Calculated properties

rhombohedral Na2ZnGeCl6 (space group R3) by r²SCAN+SOC (remark: doubtful) → hole effective mass (harmonic mean over directions) 4.700 m_0
trigonal LiLaS2 (space group P-3m1) by TASK (remark: doubtful) → hole effective mass (harmonic mean over directions) 0.868 m_0
BaMgAsBr (space group P4/nmm) by TM → hole effective mass (harmonic mean over directions) 0.994 m_0
rhombohedral CaReF6 (space group R-3) by GGA-PBEsol (remark: doubtful) → hole effective mass (harmonic mean over directions) 7.152 m_0
Na2LiBrI2 (space group Cmcm) by AM05 (remark: doubtful) → hole effective mass (harmonic mean over directions) 0.875 m_0
tetragonal ZnGeN2 (space group I-42d) by GGA-PBEsol → hole effective mass (harmonic mean over directions) 0.406 m_0, Hill shear modulus 97.70 GPa, Hill-averaged Young's modulus 248.8 GPa, C11 260.6 GPa, C12 138.7 GPa
monoclinic Ge2BiSbTe5 (space group Cm) by MGGAC (remark: doubtful: the gap is so narrow that the bands may be inverted) → hole effective mass (harmonic mean over directions) 0.144 m_0
tetragonal BeIn2SiN4 (space group I-42m) by OFR2 → hole effective mass (harmonic mean over directions) 0.382 m_0
NaAg2InCl6 (space group R3) by WC (remark: doubtful) → hole effective mass (harmonic mean over directions) 2.153 m_0
orthorhombic TlCu2NbS4 (space group Ama2) by r2SCAN meta-GGA (remark: doubtful) → hole effective mass (harmonic mean over directions) 1.204 m_0
YCd2SbO6 (space group R3) by DFT-LDA → hole effective mass (harmonic mean over directions) 2.701 m_0
K2ZrBr5I (space group I4mm) by r2SCAN meta-GGA (remark: doubtful) → hole effective mass (harmonic mean over directions) 1.059 m_0
tetragonal Ag2ZnCl4 (space group I-4) by r²SCAN+D4 → hole effective mass (harmonic mean over directions) 2.456 m_0
YScO2S (space group P4mm) by r2SCAN meta-GGA (remark: doubtful) → hole effective mass (harmonic mean over directions) 0.937 m_0
tetragonal La2Mn2O3S2 (space group I4/mmm) by r2SCAN meta-GGA (remark: doubtful) → hole effective mass (harmonic mean over directions) 2.291 m_0
hexagonal LuHBrI (space group P6_3mc) by vdW-DF → hole effective mass (harmonic mean over directions) 1.066 m_0
rhombohedral AuTaO3 (space group R-3c) by N12 → hole effective mass (harmonic mean over directions) 1.302 m_0, Hill shear modulus 74.99 GPa, Hill-averaged Young's modulus 201.7 GPa, C11 312.7 GPa, C12 149.2 GPa
rhombohedral Li4HgN2 (space group R-3m) by GGA-PBEsol → hole effective mass (harmonic mean over directions) 1.127 m_0, Hill shear modulus 45.78 GPa, Hill-averaged Young's modulus 112.3 GPa, C11 121.8 GPa, C12 23.67 GPa
orthorhombic ordered BaS0.2Se0.8 (space group Immm) by DFT-LDA → hole effective mass (harmonic mean over directions) 0.436 m_0
monoclinic CaRuCdH6 (space group Cm) by rev-vdW-DF2 (remark: doubtful) → hole effective mass (harmonic mean over directions) 8.493 m_0
monoclinic InAlBAs3 (space group Cm) by DFT-LDA → hole effective mass (harmonic mean over directions) 0.108 m_0
tetragonal K2TeBr4I2 (space group I4/mmm) by HSE06 hybrid DFT → hole effective mass (harmonic mean over directions) 1.049 m_0, largest normal-mode wavenumber at the simulation cell's Brillouin-zone center 190.5 cm^-1
YGaSe3 (space group R3m) by HLE16 → hole effective mass (harmonic mean over directions) 0.694 m_0
rhombohedral LiAgPb2Br6 (space group R3) by r2SCAN meta-GGA (remark: doubtful) → hole effective mass (harmonic mean over directions) 2.773 m_0
FrZnI3 (space group P63/mmc) by optB88-vdW (remark: doubtful) → hole effective mass (harmonic mean over directions) 0.929 m_0
rhombohedral KCuAgBiCl6 (space group R3) by TM (remark: doubtful: it relaxed to a cell whose proportions differ from the given one's by over 8%) → hole effective mass (harmonic mean over directions) 4.456 m_0
cubic CaSrMgMoO6 (space group F-43m) by DFT-LDA (remark: doubtful) → hole effective mass (harmonic mean over directions) 1.263 m_0
SrMg2Zr2O7 (space group Imm2) by AK13 → hole effective mass (harmonic mean over directions) 1.950 m_0
Be2SeTe (space group I-42d) by PBEsol+D3(BJ) → hole effective mass (harmonic mean over directions) 0.399 m_0
triclinic Cd2Si3GeO10 (space group P-1) by TASK (remark: doubtful) → hole effective mass (harmonic mean over directions) 3.149 m_0
trigonal Ga5AlPAs5 (space group P3m1) by GGA-PBEsol → hole effective mass (harmonic mean over directions) 0.134 m_0, Hill shear modulus 43.06 GPa, Hill-averaged Young's modulus 107.7 GPa, C11 135.2 GPa, C12 46.76 GPa
half-Heusler ZrIrSb by r2SCAN meta-GGA → hole effective mass (harmonic mean over directions) 0.339 m_0